First-principles data

crystal & space group & system & method & remark & substitution energy E$_{sub}$ [eV] \\
\hline
Sr-Zn-Ga-Al compound Sr$_{2}$ZnGa$_{3}$Al$_{4}$ & P$\bar{4}$m2 & Au$_\text{Ga}$ defect (4-fold site), 1-in-12 replacement & PBEsol & - & -0.73 \\
fluorite-type CoSi2 & Fm-3m & Ir substituting for Si, 1 in 32 & r²SCAN & doubtful & 0.89 \\
L12 Ni3Ge & Pm-3m & Pb substituting for Ge, 1 in 8 & LAK & doubtful: it includes the strain energy of another functional's geometry & 2.20 \\
Hf$_{2}$Ge (hafnium germanide) & I4/mcm & Ti$_\text{Hf}$ defect, 1-in-16 replacement & r²SCAN & - & 0.30 \\
TiPtS4 & P-3m1 & Fe substituting for Ti, 1 in 4 & SCAN & doubtful: it includes the strain energy of another functional's geometry & 4.28 \\
K$_{2}$Li$_{2}$ZrTe$_{4}$ (potassium lithium zirconium telluride) & C2 & Sb$_\text{Zr}$ defect, 1-in-4 replacement & PBEsol & - & 3.07 \\
Ti$_{4}$Co$_{7}$Ge$_{3}$Si$_{3}$ & R3m & Ni$_\text{Co}$ defect (12-fold site), 1-in-14 replacement & BEEF-vdW & doubtful: it includes the strain energy of another functional's geometry & 0.08 \\
MgLa3Pt2AuIn2 & Amm2 & Ag substituting for In, 1 in 8 & PET-OMAD-S (machine-learned potential) & - & 0.58 \\
Pd2BiO4 & P-1 & Pb substituting for Pd (site 3 of 4), 1 in 8 & TM & doubtful: it includes the strain energy of another functional's geometry & -0.38 \\
β-K2SO4-type Ba$_{2}$SiO$_{4}$ & - & B$_\text{Si}$ defect, 1-in-4 replacement & HSE06 & doubtful: it includes the strain energy of another functional's geometry & 4.14 \\
ferroelectric LiNbO$_{3}$ & R3c & Se$_\text{Nb}$ defect, 1-in-8 replacement & PET-OMat-S (machine-learned potential) & - & 7.58 \\
δ-Al$_{3}$Ni$_{2}$ & - & Cu$_\text{Ni}$ defect, 1-in-18 replacement & r²SCAN & - & 0.79 \\